DFT results

hexagonal Y2Fe3Si (space group #194) / PET-OMat-S (machine-learned potential) / polycrystalline shear modulus in the Voigt-Reuss-Hill approximation: 52.61 GPa / Hill-averaged Young's modulus: 129.2 GPa / elastic stiffness constant C11: 163.2 GPa / elastic stiffness constant C12: 40.42 GPa / elastic stiffness constant C13: 39.64 GPa / elastic stiffness constant C33: 148.5 GPa
SrIrSi (space group P213) / PET-MAD-S 1.6 (machine-learned potential) / polycrystalline shear modulus in the Voigt-Reuss-Hill approximation: 29.66 GPa / Hill-averaged Young's modulus: 80.82 GPa / elastic stiffness constant C11: 125.2 GPa / elastic stiffness constant C12: 84.23 GPa / elastic stiffness constant C44: 38.04 GPa / Voigt-Reuss-Hill Poisson ratio ν_VRH: 0.362
Mn3Co2IrSi6 (space group C2/m) / MACE-MPA-0 (machine-learned potential) / polycrystalline shear modulus in the Voigt-Reuss-Hill approximation: 81.78 GPa / Hill-averaged Young's modulus: 221.0 GPa / largest normal-mode wavenumber at the simulation cell's Brillouin-zone center: 351.8 cm-1 / energy of mixing ΔE_mix (reference states: MnCoSi2 and MnIrSi2, both in space group P4/mmm): 3.801 meV/atom / Voigt-Reuss-Hill Poisson ratio ν_VRH: 0.351 / longitudinal sound velocity vl (polycrystalline): 6.603 km s⁻¹
rhombohedral H3SeBr (space group #160) / rev-vdW-DF2 (remark: doubtful: it relaxed to a cell whose proportions differ from the given one's by over 8%) / polycrystalline shear modulus in the Voigt-Reuss-Hill approximation: 8.19 GPa / Hill-averaged Young's modulus: 21.09 GPa / elastic stiffness constant C11: 39.08 GPa / elastic stiffness constant C12: 13.80 GPa / elastic stiffness constant C13: 12.54 GPa / elastic stiffness constant C33: 14.33 GPa
orthorhombic Ag2SnTe3 (space group #43) / GGA-PBEsol / polycrystalline shear modulus in the Voigt-Reuss-Hill approximation: 12.56 GPa / Hill-averaged Young's modulus: 34.44 GPa / Voigt-Reuss-Hill Poisson ratio ν_VRH: 0.371 / longitudinal sound velocity vl (polycrystalline): 3.157 km s⁻¹ / polycrystalline transverse sound velocity: 1.431 km s⁻¹ / Debye temperature from elastic constants: 150.7 K
WPd7Pt (space group Imm2) / PET-OMAD-S (machine-learned potential) / polycrystalline shear modulus in the Voigt-Reuss-Hill approximation: 77.76 GPa / Hill-averaged Young's modulus: 208.6 GPa / largest normal-mode wavenumber at the simulation cell's Brillouin-zone center: 222.5 cm-1 / energy of mixing ΔE_mix (reference states: WPt8 and WPd8, both in space group I4/mmm): -6.245 meV/atom / Voigt-Reuss-Hill Poisson ratio ν_VRH: 0.341 / longitudinal sound velocity vl (polycrystalline): 4.764 km s⁻¹
tetragonal La4Y4Bi3Sb (space group #107) / SevenNet-l3i5 (machine-learned potential) / polycrystalline shear modulus in the Voigt-Reuss-Hill approximation: 13.22 GPa / Hill-averaged Young's modulus: 36.67 GPa / largest normal-mode wavenumber at the simulation cell's Brillouin-zone center: 153.0 cm-1 / energy of mixing ΔE_mix (reference states: LaYBi and LaYSb, both in space group P4/nmm): 0.805 meV/atom / Voigt-Reuss-Hill Poisson ratio ν_VRH: 0.387 / longitudinal sound velocity vl (polycrystalline): 3.162 km s⁻¹
monoclinic ZrGe2 (zirconium digermanide) (space group #11) / SevenNet-l3i5 (machine-learned potential) / polycrystalline shear modulus in the Voigt-Reuss-Hill approximation: 46.49 GPa / Hill-averaged Young's modulus: 122.1 GPa / Voigt-Reuss-Hill Poisson ratio ν_VRH: 0.314 / longitudinal sound velocity vl (polycrystalline): 4.926 km s⁻¹ / polycrystalline transverse sound velocity: 2.567 km s⁻¹ / Debye temperature from elastic constants: 323.0 K
orthorhombic Rh3Cu5 (space group #65) / SevenNet-l3i5 (machine-learned potential) / polycrystalline shear modulus in the Voigt-Reuss-Hill approximation: 41.42 GPa / Hill-averaged Young's modulus: 114.2 GPa / largest normal-mode wavenumber at the simulation cell's Brillouin-zone center: 232.5 cm-1 / Voigt-Reuss-Hill Poisson ratio ν_VRH: 0.379 / longitudinal sound velocity vl (polycrystalline): 4.610 km s⁻¹ / polycrystalline transverse sound velocity: 2.033 km s⁻¹
monoclinic SnGe2SSe5 (space group #8) / r2SCAN+D3(BJ) / polycrystalline shear modulus in the Voigt-Reuss-Hill approximation: 21.56 GPa / Hill-averaged Young's modulus: 54.08 GPa / energy of mixing ΔE_mix (reference states: Sn3SSe5 and Ge3SSe5, both in space group P31m): 12.79 meV/atom / Voigt-Reuss-Hill Poisson ratio ν_VRH: 0.254
tetragonal CdZn2HgSe4 (space group #82) / PET-OMat-S (machine-learned potential) / polycrystalline shear modulus in the Voigt-Reuss-Hill approximation: 20.29 GPa / Hill-averaged Young's modulus: 53.47 GPa / largest normal-mode wavenumber at the simulation cell's Brillouin-zone center: 201.3 cm-1 / energy of mixing ΔE_mix (reference states: CdHg3Se4 and CdZn3Se4, both in space group I-42m): 1.385 meV/atom / Voigt-Reuss-Hill Poisson ratio ν_VRH: 0.318 / longitudinal sound velocity vl (polycrystalline): 3.590 km s⁻¹
Ti4TaNbP2 (space group Amm2) / MACE-MPA-0 (machine-learned potential) / polycrystalline shear modulus in the Voigt-Reuss-Hill approximation: 71.33 GPa / Hill-averaged Young's modulus: 188.8 GPa / largest normal-mode wavenumber at the simulation cell's Brillouin-zone center: 324.5 cm-1 / energy of mixing ΔE_mix (reference states: Ti2TaP and Ti2NbP, both in space group Cmcm): -2.014 meV/atom / Voigt-Reuss-Hill Poisson ratio ν_VRH: 0.324 / longitudinal sound velocity vl (polycrystalline): 6.209 km s⁻¹
rhombohedral In5N3As2 (space group #166) / PET-OMat-S (machine-learned potential) / polycrystalline shear modulus in the Voigt-Reuss-Hill approximation: 33.55 GPa / Hill-averaged Young's modulus: 90.18 GPa / elastic stiffness constant C11: 133.3 GPa / elastic stiffness constant C12: 90.66 GPa / elastic stiffness constant C13: 68.47 GPa / elastic stiffness constant C33: 146.2 GPa
orthorhombic SrSc2S3O (space group #36) / MACE-MPA-0 (machine-learned potential) / polycrystalline shear modulus in the Voigt-Reuss-Hill approximation: 33.02 GPa / Hill-averaged Young's modulus: 84.57 GPa / largest normal-mode wavenumber at the simulation cell's Brillouin-zone center: 461.1 cm-1 / energy of mixing ΔE_mix (reference states: SrSc2O4 and SrSc2S4, both in space group Cmcm): 67.75 meV/atom / Voigt-Reuss-Hill Poisson ratio ν_VRH: 0.281 / longitudinal sound velocity vl (polycrystalline): 5.580 km s⁻¹
orthorhombic In4GaAs2Sb3 (space group #44) / GGA-PBEsol / polycrystalline shear modulus in the Voigt-Reuss-Hill approximation: 22.81 GPa / Hill-averaged Young's modulus: 59.15 GPa / Voigt-Reuss-Hill Poisson ratio ν_VRH: 0.296 / theoretical Vickers hardness (Hv, empirical model): 3.444 GPa / longitudinal sound velocity vl (polycrystalline): 3.742 km s⁻¹ / polycrystalline transverse sound velocity: 2.013 km s⁻¹
YLuS3 (space group Cmcm) / PET-MAD-S 1.6 (machine-learned potential) / polycrystalline shear modulus in the Voigt-Reuss-Hill approximation: 35.31 GPa / Hill-averaged Young's modulus: 93.09 GPa / Voigt-Reuss-Hill Poisson ratio ν_VRH: 0.318 / longitudinal sound velocity vl (polycrystalline): 4.938 km s⁻¹ / polycrystalline transverse sound velocity: 2.550 km s⁻¹ / Debye temperature from elastic constants: 303.3 K
rhombohedral Al2S3 (aluminium sulfide) (space group #167) / r²SCAN / polycrystalline shear modulus in the Voigt-Reuss-Hill approximation: 60.36 GPa / Hill-averaged Young's modulus: 152.3 GPa / elastic stiffness constant C11: 194.6 GPa / elastic stiffness constant C12: 71.80 GPa / elastic stiffness constant C13: 56.72 GPa / elastic stiffness constant C33: 199.5 GPa
Pd3Ni7 (space group P-6m2) / PET-OMat-S (machine-learned potential) / polycrystalline shear modulus in the Voigt-Reuss-Hill approximation: 55.85 GPa / Hill-averaged Young's modulus: 152.3 GPa / elastic stiffness constant C11: 286.3 GPa / elastic stiffness constant C12: 160.3 GPa / elastic stiffness constant C13: 123.7 GPa / elastic stiffness constant C33: 291.7 GPa
orthorhombic CsRbLi2Br4 (space group #44) / PET-OMAD-S (machine-learned potential) / polycrystalline shear modulus in the Voigt-Reuss-Hill approximation: 7.18 GPa / Hill-averaged Young's modulus: 18.75 GPa / largest normal-mode wavenumber at the simulation cell's Brillouin-zone center: 365.0 cm-1 / energy of mixing ΔE_mix (reference states: RbLiBr2 and CsLiBr2, both in space group Immm): 2.334 meV/atom / Voigt-Reuss-Hill Poisson ratio ν_VRH: 0.306 / longitudinal sound velocity vl (polycrystalline): 2.671 km s⁻¹
monoclinic Be4Si3CN8 (space group #5) / PET-OMAD-S+D3(BJ) (machine-learned potential) / polycrystalline shear modulus in the Voigt-Reuss-Hill approximation: 188.3 GPa / Hill-averaged Young's modulus: 450.9 GPa / largest normal-mode wavenumber at the simulation cell's Brillouin-zone center: 991.6 cm-1 / energy of mixing ΔE_mix (reference states: BeCN2 and BeSiN2, both in space group I-42d): 64.26 meV/atom / Voigt-Reuss-Hill Poisson ratio ν_VRH: 0.197 / longitudinal sound velocity vl (polycrystalline): 12.29 km s⁻¹
monoclinic Pd2Au3Sn2 (space group #12) / PET-OMat-S (machine-learned potential) / polycrystalline shear modulus in the Voigt-Reuss-Hill approximation: 15.11 GPa / Hill-averaged Young's modulus: 43.14 GPa / Voigt-Reuss-Hill Poisson ratio ν_VRH: 0.428 / longitudinal sound velocity vl (polycrystalline): 3.006 km s⁻¹ / polycrystalline transverse sound velocity: 1.069 km s⁻¹ / Debye temperature from elastic constants: 136.3 K
triclinic LiCuHPS4 (space group #1) / GGA-PBEsol / polycrystalline shear modulus in the Voigt-Reuss-Hill approximation: 15.91 GPa / Hill-averaged Young's modulus: 40.93 GPa / largest normal-mode wavenumber at the simulation cell's Brillouin-zone center: 1818 cm-1 / Voigt-Reuss-Hill Poisson ratio ν_VRH: 0.286 / longitudinal sound velocity vl (polycrystalline): 4.369 km s⁻¹ / polycrystalline transverse sound velocity: 2.393 km s⁻¹
NaCu3ZrSe2S2 (space group Cmm2) / HSE (remark: doubtful: the cell is unstable against strain in DFT) / polycrystalline shear modulus in the Voigt-Reuss-Hill approximation: 14.43 GPa / Hill-averaged Young's modulus: 38.64 GPa / Voigt-Reuss-Hill Poisson ratio ν_VRH: 0.338 / longitudinal sound velocity vl (polycrystalline): 3.716 km s⁻¹ / polycrystalline transverse sound velocity: 1.837 km s⁻¹ / Debye temperature from elastic constants: 216.7 K
monoclinic CdGePAs (space group #9) / SevenNet-0 (machine-learned potential) / polycrystalline shear modulus in the Voigt-Reuss-Hill approximation: 16.95 GPa / Hill-averaged Young's modulus: 46.18 GPa / Voigt-Reuss-Hill Poisson ratio ν_VRH: 0.362 / longitudinal sound velocity vl (polycrystalline): 4.007 km s⁻¹ / polycrystalline transverse sound velocity: 1.861 km s⁻¹ / Debye temperature from elastic constants: 214.3 K